gaseous FeCl2, name: iron dichloride
functional: binary-encounter-Bethe (BEB) theory on Hartree-Fock orbitals with an ωB97M-V threshold
remark: not checked against measurements; Hartree-Fock's electronic state may differ from DFT's
ionization rate constant Kiz for Maxwellian electrons at Te = 2 eV: 1.8e-16 m³/s
ionization rate constant Kiz for Maxwellian electrons at Te = 3 eV: 1.8e-15 m³/s
ionization rate constant Kiz for Maxwellian electrons at Te = 5 eV: 1.3e-14 m³/s
ionization rate constant Kiz for Maxwellian electrons at Te = 10 eV: 6.7e-14 m³/s

gaseous ZrH3(SH), name: trihydrido(sulfanyl)zirconium
functional: binary-encounter-Bethe (BEB) theory on Hartree-Fock orbitals with an ωB97M-V threshold
remark: not checked against measurements; Hartree-Fock's electronic state may differ from DFT's
ionization rate constant Kiz for Maxwellian electrons at Te = 2 eV: 2.8e-16 m³/s
ionization rate constant Kiz for Maxwellian electrons at Te = 3 eV: 2.5e-15 m³/s
ionization rate constant Kiz for Maxwellian electrons at Te = 5 eV: 1.6e-14 m³/s
ionization rate constant Kiz for Maxwellian electrons at Te = 10 eV: 7.9e-14 m³/s

gaseous SbCl2(NMe2), name: dichloro(dimethylamido)antimony
functional: binary-encounter-Bethe (BEB) theory on Hartree-Fock orbitals with an ωB97M-V threshold
remark: not checked against measurements
ionization rate constant Kiz for Maxwellian electrons at Te = 2 eV: 4.6e-16 m³/s
ionization rate constant Kiz for Maxwellian electrons at Te = 3 eV: 3.7e-15 m³/s
ionization rate constant Kiz for Maxwellian electrons at Te = 5 eV: 2.4e-14 m³/s
ionization rate constant Kiz for Maxwellian electrons at Te = 10 eV: 1.2e-13 m³/s

gaseous Ga(NMe3), name: (trimethylamine)gallium
functional: binary-encounter-Bethe (BEB) theory on Hartree-Fock orbitals with an ωB97M-V threshold
remark: not checked against measurements
ionization rate constant Kiz for Maxwellian electrons at Te = 2 eV: 4.7e-15 m³/s
ionization rate constant Kiz for Maxwellian electrons at Te = 3 eV: 1.5e-14 m³/s
ionization rate constant Kiz for Maxwellian electrons at Te = 5 eV: 4.5e-14 m³/s
ionization rate constant Kiz for Maxwellian electrons at Te = 10 eV: 1.4e-13 m³/s